ωB97M-V//ωB97X-D3(BJ) run on gas-phase dissociative ionization e⁻ + EtPO3H2 → CH3CH2PO2OH⁺ (rearranged) + H + 2 e⁻, parent molecule: ethylphosphonic acid (remark: not checked against measurements) finished: thermochemical onset at 0 K = 12.19 eV